DFT results

We ran r2SCAN ΔSCF on r2SCAN+rVV10 geometries on a surface O atom (bonded to H and Zn, and to Ti of the adsorbate; 0.7 Å above the adsorbate-free surface's top heavy atom) beside the adsorbed product of the step O-H* + Ti(OiPr)4 → O-Ti(OiPr)3* + iPrOH on hydroxylated wurtzite ZnO(0001), with 5.6 bridging OH per nm² (coverage 0.92 per nm²) (remark: its lab check passed, but had no case like this; the slab has an unscreened polarization field; the slab's own field lowers the top's lines by roughly 0.2 eV against the substrate's; the product may have lower forms) and found that its O 1s binding energy (referenced to the vacuum level of the adsorbate-free surface, calibrated to one measured line) is 533.98 eV, its oxygen 1s core-electron binding energy shift (ΔCEBE) from the same level in the substrate is 0.70 eV and its O 1s core-level shift excluding final-state screening, relative to the same line of the substrate is -0.36 eV. We ran HSE06 on the sulfur-tin pair (SO–SnSi) in alpha-quartz SiO₂ in No. 154 (charge -1, spin 1/2, about C1 symmetry, nucleus: O with 2 Si at 1.60 to 1.62 Å, 4.34 Å from the atom with the most spin) and found that its isotropic hyperfine interaction with the oxygen-17 nucleus is -5.39 MHz, its ¹⁷O anisotropic HFCC A_aniso (A∥ = A_iso + 2A_aniso) is -1.25 MHz, its ¹⁷O quadrupole coupling constant is -4.53 MHz, its asymmetry parameter of the electric-field-gradient (EFG) tensor is 0.60, its Voronoi spin population of the atom is 0.007 electrons and its s-orbital spin population in the atom's PAW sphere is 0.001 electrons. We ran PBEsol (partly with r2SCAN force constants) + T-matrix on hafnium-site cobalt (CoHf) in monoclinic HfO₂ (defect charge -2, spin magnetic moment 3 μ_B) (remark: not checked against measurements; the defect's scattering is probably a little low; a charged defect's resonance can depend on the cell's size; leaves out scattering by the defect's spin or reorientation; the host's anharmonic force constants fit less well than usual) and found that its lowest resonant phonon-scattering frequency, sharp or broad, from the scattering phase shifts is 4.2 THz. When an O atom (bonded to 2 In and 1 Zn; 3.25 Å from the defect) at interstitial H (charge -1; as H on metal; nearest metals In at 1.8 Å, In at 2.3 Å, In at 2.4 Å, In at 3.6 Å and In at 3.7 Å) in In-Zn-O in the amorphous phase (In:Zn at. ratio 5:1) is calculated with HSE06 on r2SCAN geometries (remark: such values missed their lab check; a learned potential made the glass; usually not the lowest form at this charge; includes a lasting rearrangement of the glass), the ¹⁷O NMR quadrupolar coupling parameter C_Q is 3.92 MHz. We ran HSE06 on nitrogen substituting for oxygen in amorphous indium gallium zinc oxide (In:Ga:Zn = 1:1:4) (Fermi level at the conduction-band minimum, relative to ½N₂ and ½O₂) (remark: a learned potential made the glass; not checked against measurements, and a related check on crystals missed) and found that its formation energy standard deviation among defect sites, charge +1 is 0.37 eV. We ran detailed balance with unit sticking on RPBE//rev-vdW-DF2 on CH₃CHNCH₃(ads) on NiAl(100) with Al termination (remark: the same calculation in rev-vdW-DF2 missed its lab check on binding energies) and found that its log10 k_des(200 °C) in s⁻¹ is 3.9, its log10 k_des(300 °C) in s⁻¹ is 6.4 and its log10 k_des(400 °C) in s⁻¹ is 8.1. We ran rev-vdW-DF2 on the reaction Ir(MeCp)(cod)* → Ir(cyclo[CCH2CH2CHCHCH2CH2CH])(MeCp)* + H* on Ir(211) precovered with 5.5 H per nm² (1.82 nm² cell, cod: 1,5-cyclooctadiene) (remark: the barrier may be far too high, as the path may not begin at the reactant's lowest pose) and found that its C-H bond length in the transition state (breaking bond) is 1.40 Å, its transition-state imaginary-mode wavenumber with immobile slab atoms, sign dropped is 737 cm⁻¹, its net charge on the adsorbate at the saddle point (Bader partitioning) is -0.15 e and its zero-point energy correction to the forward activation energy is -0.19 eV. When non-polar orthorhombic (Pbcn) HfO2 with La on 6.25% of the cation sites and Nb on 6.25% of the cation sites (clamped to the polar phase's (001) plane at -2% biaxial strain, in its own lowest orientation, one quasi-random Hf28La2Nb2O64 cell) is calculated with HSE06 on r2SCAN+rVV10 geometries (remark: not checked against measurements), the energy difference from the polar Pca2_1 film, E − E_film(Pca2_1) is -45.6 meV per formula unit. We ran r²SCAN on interstitial hydrogen near the interface between Al₂O₃ and Ge(001) (0.3 Å into the Ge from interface 2, the lower (001) face of Ge against Al2O3, bonded to 1 O at charge +1, bonded to 1 O at charge -1) (remark: one site in one model; one charge is only metastable; its rebonding leaves an atom further out short of a bond; the H stays a proton, with its electrons on the stack's own atoms; its depth differs with its charge; the same calculation in HSE06 missed its lab check) and found that its ε(0/-1) − E_VBM, Ge is -1.55 eV. We ran PBEsol on HSE06 geometries on the vacancy-hydrogen pair (Vac_Ga–Hᵢ) in cubic GaP (charge -1, spin 1/2, about Cs symmetry, nucleus: Ga with 4 P at 2.35 to 2.38 Å, 2.35 Å from the atom with the most spin) (remark: the isotropic part lacks core polarization) and found that its A_iso(⁶⁹Ga) is -31.3 MHz and its anisotropic part (A∥ − a_iso)/2 of the ⁶⁹Ga hyperfine interaction is -1.04 MHz. We ran r2SCAN+rVV10 on V_O defect in the interface region of a-La₂O₃ on a-SiO₂ (1.2 Å into the amorphous SiO2 from interface 1, total charge 0, reaction: Si-Si + H2O → Si-OH + H-Si) (remark: one path at one site in one model; a route with other bond changes is lower; not checked against measurements) and found that its barrier height for the reverse reaction is 3.12 eV. We ran harmonic transition-state theory on RPBE//rev-vdW-DF2 on the reaction CH3OH* → CH3O* + H* on Ru(0001) precovered with 2.0 CH2CHCHCH2 per nm² (1.02 nm² cell) (remark: the reactant is unbound in this method, so this means little) and found that its log10(k_f/s⁻¹) at 200 °C is 7.5, its log10(k_f/s⁻¹) at 300 °C is 8.4 and its log10(k_f/s⁻¹) at 400 °C is 9.1.